Calculated properties

Calculations on sigma-5 (310)[001] symmetric tilt grain boundary in fcc Cu with Br impurity (one solute atom per 0.81 nm²) with r2SCAN (remark: only its sign was checked against measurements) yield a Δ(2γ_int) per solute atom in the Rice-Wang model, solute at its most stable site on either fracture surface (negative = embrittling) of -3.37 eV and a W_sep(segregated) − W_sep(clean), solute at the lowest-energy site on either fracture surface of -0.67 J m⁻².